{"formula": "Rb2RuO2Cl4", "sg": "I4/mmm", "case": "keeping the Cs2RuO2Cl4 lattice", "xc": "DFT-PBEsol", "remark": "without LO-TO splitting", "highest zone-center phonon [cm-1]": 897}
{"formula": "Tl2ZnF4", "sg": "I4/mmm", "xc": "PET-MAD-S 1.6 (machine-learned potential)", "remark": "without LO-TO splitting", "highest zone-center phonon [cm-1]": 383}
{"formula": "CdIn2GeSbAs3", "sg": "Cm", "xc": "DFT-r2SCAN", "remark": "without LO-TO splitting", "highest zone-center phonon [cm-1]": 249}
{"formula": "NiCuSb2", "sg": "P-3m1", "xc": "HISS", "remark": "without LO-TO splitting", "highest zone-center phonon [cm-1]": 227}
{"formula": "MnCuP4", "sg": "P2/m", "xc": "DFT-HSE06", "remark": "without LO-TO splitting", "highest zone-center phonon [cm-1]": 488}
{"formula": "TaRhNi2", "sg": "I4/mmm", "xc": "DFT-HSE06", "remark": "without LO-TO splitting", "highest zone-center phonon [cm-1]": 246}
{"formula": "RbBaHgAs", "sg": "F-43m", "xc": "PET-OMAD-S (machine-learned potential)", "remark": "without LO-TO splitting", "highest zone-center phonon [cm-1]": 104}
{"formula": "Mo2RhAg", "sg": "Pmmm", "xc": "PET-OMat-S (machine-learned potential)", "remark": "without LO-TO splitting", "highest zone-center phonon [cm-1]": 212}
{"formula": "CdZn4Se4Te", "sg": "R3m", "case": "(11-20) biaxial strain, ε∥ = +1.6%, ε⊥ = 0", "xc": "DFT-r2SCAN", "remark": "without LO-TO splitting", "highest zone-center phonon [cm-1]": 223}
{"formula": "MgAg2PbS4", "sg": "P-42m", "xc": "PET-OMAD-S (machine-learned potential)", "remark": "without LO-TO splitting", "highest zone-center phonon [cm-1]": 336}
{"formula": "Ni2AuIn", "sg": "P4/mmm", "xc": "DFT-HSE06", "remark": "without LO-TO splitting", "highest zone-center phonon [cm-1]": 219}
{"formula": "Li2NaInCl6", "sg": "R3", "case": "-0.8% biaxial strain in the (10-10) plane", "xc": "DFT-PBEsol", "remark": "without LO-TO splitting", "highest zone-center phonon [cm-1]": 290}